According to DFT (PBE), KLaIrO4 (I4mm) (remark: doubtful) has a density of states within about 0.4 eV of the Fermi level of 0.458 states/eV per atom.
At the DFT (PBEsol) level, Fe substituting for Ti in TiH (Fm-3m) (1 in 16) shows a density of states within about 0.4 eV of the Fermi level of 0.794 states/eV per atom, a spin polarisation near the Fermi level of -3.28 %, a net spin moment of the cell of 0.527 μB and a largest spin moment on one atom of 1.528 μB.
At the DFT (PBEsol) level, Zr2Rh4AlPb (R-3m) shows a density of states within about 0.4 eV of the Fermi level of 0.588 states/eV per atom.
At the r2SCAN+rVV10 level, ZrTiTe4 (P2/m) shows a density of states within about 0.4 eV of the Fermi level of 0.361 states/eV per atom.
At the r2SCAN meta-GGA level, indium substituting for silver in AgCuAl3 (P3m1) (substitution level 1/6) shows a density of states within about 0.4 eV of the Fermi level of 0.288 states/eV per atom.
According to rev-vdW-DF2, gallium substituting for tin in tin monoxide (SnO) (Pmmn) (25% Ga doping, -1.6% biaxial strain in the (100) plane) has a density of states within about 0.4 eV of the Fermi level of 0.192 states/eV per atom.
At the DFT (PBEsol) level, a neutral missing silicon atom (next to 1 C) in Si3CGe2 (P3m1) (24-atom simulation cell) shows a density of states within about 0.4 eV of the Fermi level of 0.236 states/eV per atom.
According to DFT (PBE), antimony substituting for germanium (site 3 of 4) in Si2CGe (Cm) (substitution level 1/8) has a density of states within about 0.4 eV of the Fermi level of 0.161 states/eV per atom.
According to DFT (PBE), tellurium substituting for phosphorus in molybdenum phosphide (MoP) (P3m1) (substitution level 1/18) has a density of states within about 0.4 eV of the Fermi level of 0.406 states/eV per atom.
According to LAK, In3P2As (P-3m1) (remark: doubtful) has a density of states within about 0.4 eV of the Fermi level of 0.405 states/eV per atom.
According to DFT (PBE), sulfur substituting for selenium in copper diselenide (CuSe2) (Pnnm) (dopant: S, 12.5%) has a density of states within about 0.4 eV of the Fermi level of 0.490 states/eV per atom.
At the DFT-LDA level, Ti4AlGeC2 (P-6m2) (under -1.2% of biaxial strain in the (0001) plane (on the ordered crystal's own axes)) shows a density of states within about 0.4 eV of the Fermi level of 0.405 states/eV per atom.
According to r2SCAN meta-GGA, RuNi2Al3 (P2/m) has a density of states within about 0.4 eV of the Fermi level of 0.387 states/eV per atom.
According to r2SCAN meta-GGA, Se substituting for N in TaNbCN (P3m1) (11.1% Se) has a density of states within about 0.4 eV of the Fermi level of 0.463 states/eV per atom.
At the DFT (PBEsol) level, phosphorus substituting for oxygen in Hf6O (P-31c) (substitution level 1/6) shows a density of states within about 0.4 eV of the Fermi level of 0.609 states/eV per atom.
According to DFT (PBE), Hf3ZrN4 (Pm-3m) has a density of states within about 0.4 eV of the Fermi level of 0.293 states/eV per atom.
At the r2SCAN meta-GGA level, NbMo3C2N2 (P3m1) (with +1.2% equibiaxial strain applied parallel to (0001)) shows a density of states within about 0.4 eV of the Fermi level of 0.297 states/eV per atom.
At the DFT-LDA level, a neutral missing calcium atom in CaCuP (P63/mmc) (24-atom simulation cell) shows a density of states within about 0.4 eV of the Fermi level of 0.232 states/eV per atom.
At the r2SCAN meta-GGA level, a neutral missing indium atom in Al3In (I4/mmm) (36-atom simulation cell) shows a density of states within about 0.4 eV of the Fermi level of 0.428 states/eV per atom.
According to r2SCAN meta-GGA, molybdenum substituting for tantalum in Ta4BC (P4/mcc) (substitution level 1/16) (remark: doubtful: the cells may differ in a second way, such as a distortion that only some of them made, so their differences needn't come from the stated change) has a density of states within about 0.4 eV of the Fermi level of 0.407 states/eV per atom.
At the r2SCAN meta-GGA level, In2Al2AsSb3 (R3m) shows a density of states within about 0.4 eV of the Fermi level of 0.026 states/eV per atom.
According to r2SCAN meta-GGA, tin substituting for arsenic (site 2 of 3) in In3GaN2As2 (P-4m2) (dopant: Sn, 12.5%) has a density of states within about 0.4 eV of the Fermi level of 0.189 states/eV per atom.
According to DFT-LDA, a neutral missing nitrogen atom in titanium nitride (TiN) (P63/mmc) (48-atom simulation cell) has a density of states within about 0.4 eV of the Fermi level of 0.384 states/eV per atom.
According to r2SCAN+D3(BJ), a neutral missing molybdenum atom (site 3 of 3) in NbMo3Se8 (Pmm2) (24-atom simulation cell) has a density of states within about 0.4 eV of the Fermi level of 0.588 states/eV per atom.